## MnZnS2 in P-3m1, fixed MnZnSe2 cell
DFT-PBEsol results
net magnetic moment μ: 1.25 μB/atom

## MnZnOS in P3m1, uniaxial strain ∥ [0001]: -2.25%, transverse dimensions constant
TASK results
net magnetic moment μ: 1.25 μB/atom

## MnFe5Se6 in P-3m1, +2.4% biaxial strain in the (0001) plane, other dimensions held
DFT (LDA) results
net magnetic moment μ: 0.47 μB/atom

## Pb2CdV2O8 in P21/m
DFT-r2SCAN results
net magnetic moment μ: 0.00 μB/atom